DFT results

Compound & Space group & System & Functional & Remark & Vacuum work function [eV] \\
\hline
orthorhombic Mo1 Ta1 W1 (010) & Fmm2 & t$_{film}$ = 9.2 Å & GGA-PBE & - & 4.64 \\
FeSi & - & (10-10) film, about 7 Å thick & GGA-PBE & - & 4.55 \\
monoclinic S1 Se1 Ta1 & P2$_1$/m & two-dimensional crystal, 5-layer-thick film & r2SCAN+D3(BJ) & - & 4.99 \\
orthorhombic In1 Pt1 Sn1 (010) & Pmmn & t$_{film}$ = 9.1 Å & GGA-PBEsol & - & 4.55 \\
TiO (titanium(II) oxide) & - & (10$\bar{1}$1) slab, approx. thickness 7 Å, S instead of the outermost O & HSE03 & doubtful: this k-mesh is coarse for a metal & 4.28 \\
orthorhombic Co1 Cr1 Cu1 (100) & Imm2 & t$_{film}$ = 5.0 Å & optB88-vdW & doubtful & 4.57 \\
Nb2 S4 Se3 Te1 W2 & - & two-dimensional crystal & PBEsol+SOC & doubtful & 5.70 \\
orthorhombic Ag1 Mg1 N1 (010) & Pnma & t$_{film}$ = 7.1 Å & RPBE & doubtful & 3.82 \\